DFT results

amorphous SiO2 functionalized with 4.1 Si-CH3 groups per square nanometer, aniline adsorbed, 1.45 nm² periodic slab model by transition-state theory on r2SCAN+rVV10 (remark: not checked against measurements; one patch of a glass that a learned potential made; the slab may have a lower form) => molecular desorption activation energy from the local Arrhenius slope at 250 °C 0.72 eV, log10 A (s⁻¹), molecular desorption, 250 °C 16.9, log10 of the first-order rate constant for molecular desorption in s⁻¹ at 150 °C 8.3, log10 of the first-order rate constant for molecular desorption in s⁻¹ at 250 °C 10.0, log10 of the first-order rate constant for molecular desorption in s⁻¹ at 350 °C 11.1, log10 of the first-order rate constant for molecular desorption in s⁻¹ at 450 °C 11.8
amorphous InGaZnO4, O atom (bonded to 2 In and 2 Zn at 1.89 to 2.21 Å), defect-free, quenched sample 3 by r2SCAN (remark: such values missed their lab check; a learned potential made the glass) => ¹⁷O C_Q 2.49 MHz, EFG asymmetry parameter η 0.71
non-crystalline HfO2 with 6.7 surface OH groups per square nanometer, inhibitor layer of trimethylamine (bound by NMe3 → NMe3*), 1.19 nm² periodic slab model by r2SCAN+rVV10 (remark: this method missed its lab check on layers' densities and losses; one more molecule would fit; one patch of a glass that a learned potential made; this layer may not form) => reaction energy per molecule for raising the grafting density from 0.8 to 1.7 nm⁻² -0.73 eV, reaction energy per molecule for raising the grafting density from 1.7 to 2.5 nm⁻² -0.57 eV
the reaction Me-amd* → CH3NC(CH2)NCH3* + H* on Ru(10-11), Me-amd: N,N'-dimethylacetamidinate by optB88-vdW//rev-vdW-DF2 (remark: the same calculation in rev-vdW-DF2 missed its lab check) => energy barrier for the surface reaction from the adsorbed initial state 0.76 eV
Kr + Pb system (two neutral atoms in free space), lowest-energy state found, zero impact parameter, as a function of c.m. collision energy by scalar-relativistic r2SCAN (remark: not checked against measurements; lacks spin-orbit coupling, which matters here) => r_min at 1 eV 2.467 Å, r_min at 3 eV 2.205 Å, r_min at 10 eV 1.881 Å, r_min at 30 eV 1.574 Å, r_min at 100 eV 1.245 Å
the reaction CH2C(C)CH2* → CH2C(C)CH* + H* on Mo(111) by RPBE//rev-vdW-DF2 => energy barrier for the surface reaction from the adsorbed initial state 0.53 eV